Computed values

Q: What does r²SCAN give for ZnO (space group P6₃mc) (WZ, isotropic in-plane tensile strain in (112̄0), out-of-plane σzz = 0) (remark: not checked against measurements)?
A: The biaxial σ_ideal (true stress, first peak) is 25.0 GPa, the nominal equibiaxial strain at the stress maximum is 13.5 % and the ideal strength normalized by the biaxial modulus is 0.132.

Q: What does rev-vdW-DF2 give for CH₃* on Al-terminated Al₃Ta(110) precovered by N(CH₃)₂* at 3.6 nm⁻² (surface cell area 1.4 nm²)?
A: The smallest bond length between C of the adsorbate and Al of the surface is 2.04 Å and the intramolecular C–H bond length of the adsorbed species is 1.10 Å.

Task: estimate the r²SCAN result for an O atom (bonded to 3 In and 1 Ga; 2.58 Å from the defect) at an O vacancy with one H 3.6 Å away (charge -1; as H on metal; the missing O was bonded to 3 In; the metals nearest to the vacant site are Ga at 1.7 Å, In at 1.7 Å, In at 2.3 Å, In at 3.1 Å and In at 3.1 Å) in amorphous In-Ga-Zn-O (In:Ga:Zn = 3:1:1) (remark: such values missed their lab check; a learned potential made the glass; it may ionize in a larger cell; metals trap two of the electrons, and in HSE06 such forms are almost never as stable as charge +1).
Answer: nuclear quadrupole coupling constant C_Q of ¹⁷O 3.80 MHz and electric field gradient asymmetry parameter 0.79

Task: estimate the PBEsol result for the band of the antisymmetric Si-O stretch of OH bonded to Si (mixed with the bend of OH bonded to Si; Si-O stretch of OH bonded to Si; one mode per cell) on amorphous SiO₂ with 4.1 OH/nm² (cell area 1.5 nm²) (remark: not checked against measurements; one small patch, and a learned potential made the glass).
Answer: IR intensity per cell with the field normal to the surface 0.0 km/mol

Q: What does HSE06 give for the Al_Zr-W_Hf associate in ordered Hf₀.₅Zr₀.₅O₂ (space group Pc) (polar orthorhombic phase, Hf and Zr in alternate (001) planes, charge -1, spin 1, about C1 symmetry, nucleus: O with 1 W at 2.10 Å, 2 Zr at 2.15 to 2.27 Å and 1 Hf at 2.25 Å, 2.1 Å from the atom with the most spin)?
A: The smallest-magnitude principal value of the ¹⁷O hyperfine tensor is 0.28 MHz, the intermediate-magnitude principal value of the ¹⁷O hyperfine tensor is -1.71 MHz, the ¹⁷O HFC principal value Aii (greatest in magnitude) is 5.10 MHz and the core contribution to the ¹⁷O Fermi contact term is 1.33 MHz.

Q: What does HSE06 give for Si on Hf's site near the interface of HfO2/SiO2 on Si(001) (0.2 Å into amorphous SiO₂ from interface 3 (second SiO₂/HfO₂ interface), site bonded to 6 O) (remark: one site in one model)?
A: The total spin magnetic moment (q = 0) is 0.00 Bohr magnetons, the d_min of the Si atom (bond to O, q = 0) is 1.619 Å and the IAO partial charge on Si (charge state 0) is 1.80 e.

Task: estimate the HSE06 on r2SCAN geometries result for an O atom (bonded to 4 In; 3.76 Å from the defect) at an O vacancy (charge +2; the missing O was bonded to 2 In and 1 Zn; nearest metals Zn at 2.2 Å, In at 2.3 Å, In at 2.9 Å, Ga at 3.0 Å and In at 3.6 Å) in amorphous In-Ga-Zn-O (In:Ga:Zn = 10:1:1) (remark: such values missed their lab check; a learned potential made the glass).
Answer: nuclear quadrupole coupling constant C_Q of ¹⁷O 2.43 MHz

Task: estimate the HSE06 on r2SCAN geometries result for P_As at the perfect screw dislocation in GaAs (space group F4̄3m) (Burgers vector 1/2⟨110⟩, line along ⟨110⟩, core structure: glide set, reconstructed with a double period, one defect per 16.0 Å of line) (remark: the same calculation in r2SCAN missed its lab check in Si).
Answer: Eb to the dislocation (q = 0, Eb > 0 attractive) 0.05 eV

Task: estimate the r²SCAN result for an O atom (of a hydroxyl; neighbours Ga at 2.08 Å (which has 5 O), Ga at 2.12 Å (5 O), In at 2.28 Å (3 O); H at 0.974 Å; 0.97 Å from the defect) at interstitial H (charge -1; as a hydroxyl; nearest metals Ga at 2.4 Å, Ga at 2.5 Å, In at 2.5 Å, Ga at 3.3 Å and Ga at 3.5 Å) in amorphous In-Ga-Zn-O (In:Ga:Zn = 1:4:1) (remark: such values missed their lab check; a learned potential made the glass; the structure isn't a minimum in HSE06; metals trap two of the electrons, and in HSE06 such forms are almost never as stable as charge +1; includes a lasting rearrangement of the glass).
Answer: nuclear quadrupole coupling constant C_Q of ¹⁷O -6.51 MHz and electric field gradient asymmetry parameter 0.16

Q: What does binary-encounter-Bethe (BEB) theory on G0W0 levels//ωB97X-D3(BJ) give for gaseous SeOCl2 (name: dichlorooxoselenium) (remark: not checked against measurements)?
A: The electron impact energy at maximum σ_ion is 74 eV.

Task: estimate the PBE0-D3(BJ)//ωB97X-D3(BJ) result for the pre-reaction complex of the gas-phase ligand exchange RhCl₃ + SiH₃N(CH₃)₂ → Rh(N(CH₃)₂)Cl₂ + SiH₃Cl (S = 0) (remark: not checked against measurements; a ground state's spin is unsure).
Answer: relative enthalpy at 298 K (vs. separated reactants) -180.1 kJ mol⁻¹

Q: What does r2SCAN on HSE06 geometries give for carbon-site fluorine paired with silicon-site vanadium in 4H-SiC (space group P6₃mc) (4H polytype, charge 0, spin 1, on the hexagonal site of Si and the quasi-cubic site of C, about Cs symmetry, nucleus: C with 3 Si at 1.85 to 1.87 Å and 1 V at 2.01 Å, 2.01 Å from the atom with the most spin, mean of 2 alike)?
A: The Voronoi spin population of the atom is -0.012 electrons.

Task: estimate the r²SCAN result for the N_O defect near the polar-face SiO₂/4H-SiC interface (0.9 Å into the amorphous SiO2 from interface 1, the Si face, (0001), of 4H-SiC against SiO2, at a site bonded to 2 Si, Fermi level at the VBM of 4H-SiC, against N2 molecules and O2 molecules) (remark: one site in one model; not checked against measurements).
Answer: E_f (q = 0) 5.24 eV and E_f (q = -1) 5.94 eV

Task: estimate the r2SCAN+rVV10 result for polar orthorhombic (Pca21) HfO₂ with Ce on 6.25% of the cation sites ((001) film, equibiaxial strain +3%, one SQS realization, cell contents Hf₃₀Ce₂O₆₄).
Answer: Q_Bader(Hf), mean 2.73 e

Task: estimate the r2SCAN+rVV10//rev-vdW-DF2 result for the reaction Co(CH2CHCH2)(CO)3* → Co(CH2CHCH2)(CO)2* + CO* on Co/Si-terminated CoSi(100) precovered with 20.5 Co per nm² (1.56 nm² cell) (remark: the same calculation in rev-vdW-DF2 missed its lab check on clean surfaces' barriers; the energy of spin polarization is rev-vdW-DF2's; the barrier may be far too high, as the top wasn't joined to the reactant; no saddle, as the path falls straight to the products; the slab's lower magnetic state isn't used).
Answer: top of the proposed energy profile, with the gas-phase reactant as the zero of energy -4.68 eV

Q: What does ωB97M-V/SMD//B3LYP-D4 with no outer waters give for the aqueous association reaction CeF₂(H₂O)₆⁺ + F⁻ = CeF₃(H₂O)₄⁰ + 2 H₂O (remark: this method missed its lab check; the method's mean absolute error on like measurements is 9.3 log units)?
A: The lg K for complex formation at 25 °C is 12.6 and the standard reaction Gibbs energy at 25 °C is -72.0 kJ mol⁻¹.

Task: estimate the HSE06 result for Li on Ga's site next to Zn on Ga's site in wurtzite GaN (space group P63mc) (in its lowest form at each charge) (remark: the pair may not be bound; not checked against measurements).
Answer: trace of the relaxation volume tensor for q = -3, EF at the VBM 4.9 Å3, relaxation volume in charge state -3 with the Fermi level at the conduction band minimum -13.4 Å3, slope of defect formation energy vs. (001) biaxial tensile strain, charge state -3, Fermi level at VBM -41 meV/%, strain sensitivity of the defect formation energy under [100] uniaxial tensile stress, signed minimum over orientations (q = -3, Fermi level at VBM) -15 meV/% and max ∂E_form/∂ε for [100] uniaxial stress, tension positive, maximum taken over orientations, charge state q = -3, εF = VBM -12 meV/%

Q: What does r²SCAN give for one N atom captured by the C monovacancy in NbC (space group Fm3̄m) (vacancy creation plus N insertion beside 6 Nb, NH₃ dissociating to supply N and give off H₂, removed C at the pure element's chemical potential) (remark: not checked against measurements; the defect's cell may have distorted, which slightly raises its energy)?
A: The solution energy E_sol excluding zero-point energy is -0.01 eV and the E_sol (with ZPE) is -0.45 eV.

Task: estimate the LAK on r2SCAN geometries result for InGaZnO4 (R3m) with Pb on 11.1% of the Ga sites (1.4×10²¹ cm⁻³) (crystal with Ga and Zn in separate layers, periodic array of neutral dopants, at the undoped r2SCAN lattice, no spin-orbit coupling) (remark: not checked against measurements; its carriers are neither clearly free nor bound).
Answer: calculated average energy of the spin-majority Pb s gap state, referenced to the valence-band maximum 1.42 eV, calculated bottom of the majority-spin lead s level in the gap above the valence band edge 1.32 eV, calculated top of the majority-spin Pb s level in the gap above the valence band edge 1.50 eV, occupancy of the majority-spin in-gap Pb s level 96 % and fraction of the majority-spin Pb s in-gap state localized on Pb 33 %

Task: estimate the r²SCAN result for an O atom (bonded to 2 Ga and 1 Zn; 3.45 Å from the defect) at an O vacancy (charge 0; the missing O was bonded to 2 Ga and 1 Zn; nearest metals Zn at 1.4 Å, Ga at 1.7 Å, Ga at 3.0 Å, Ga at 3.1 Å and Ga at 3.4 Å) in amorphous Ga-Zn-O with Ga:Zn = 1:1 (remark: such values missed their lab check; a learned potential made the glass).
Answer: nuclear quadrupole coupling constant C_Q of ¹⁷O 5.29 MHz and electric field gradient asymmetry parameter 0.23

Task: estimate the r²SCAN result for one C atom captured by the N monovacancy in V₂N (space group P3̄1m) (energetically most favorable N site, C adjacent to 6 V) (remark: rough, from a coarse k-mesh).
Answer: defect relaxation volume 1.0 Å3

Task: estimate the transition-state theory with Eckart tunneling on PBE0-D3(BJ)//ωB97X-D3(BJ) result for the gas-phase abstraction TiCpCl3 + SiCl3 → TiCpCl2 + SiCl4 (remark: not checked against measurements; overstated, as the saddle lies below the reactants).
Answer: log₁₀[k∞(100 °C)/(cm³ molec⁻¹ s⁻¹)] -13.8, log₁₀[k∞(200 °C)/(cm³ molec⁻¹ s⁻¹)] -14.4, log₁₀[k∞(300 °C)/(cm³ molec⁻¹ s⁻¹)] -14.8 and log₁₀[k∞(400 °C)/(cm³ molec⁻¹ s⁻¹)] -15.0

Task: estimate the r2SCAN+rVV10 result for the reaction Si-H + HBr → Si-Br + H2 of one molecule with one Si-H bond in hydrogenated amorphous silicon carbide (a-SiC:H, 42 at.% H, Si₄₀C₄₄H₆₀ cell) (one representative bond, length 1.48 Å, reacting Si center with 1 H and 3 C neighbors, departing H with 1 Si) (remark: this method missed its lab check on reaction energies; the glass is a bond-switching model).
Answer: overall reaction energy from the separated molecule and glass to the reacted glass and gaseous by-product (negative if exothermic) -0.37 eV

Q: What does HSE06 give for the F_O-Zr_La associate in hexagonal La₂O₃ (space group P3̄m1) (charge -1, spin 1/2, on the O site with 6 La at a mean 2.73 Å, about C1 symmetry, nucleus: F with 5 La at 2.61 to 2.93 Å and 2 O at 2.94 to 2.98 Å, part of the defect, 2.77 Å from the atom with the most spin) (remark: the cell is far too small for this state; in a test radical the isotropic part was over 25% off the all-electron value)?
A: The smallest-magnitude principal value of the ¹⁹F hyperfine tensor is 2.54 MHz, the ¹⁹F principal hyperfine coupling constant (intermediate in magnitude) is 3.22 MHz, the ¹⁹F hyperfine A-tensor eigenvalue with the largest absolute value is 4.86 MHz and the AFC^core(¹⁹F) is -0.07 MHz.